{"formula": "orthorhombic CoGa₂Y", "sg": "Pnma", "xc": "DFT (r2SCAN)", "N(EF) [per eV per atom]": 0.52}
{"formula": "monoclinic Bi₂Sc₆SnTe₃", "sg": "C2/m", "xc": "r2SCAN+rVV10", "N(EF) [per eV per atom]": 0.39}
{"formula": "orthorhombic Al₄Mg", "sg": "Immm", "xc": "DFT (r2SCAN)", "N(EF) [per eV per atom]": 0.38}
{"formula": "Y4N3S", "sg": "R-3m", "xc": "DFT (r2SCAN)", "N(EF) [per eV per atom]": 0.17}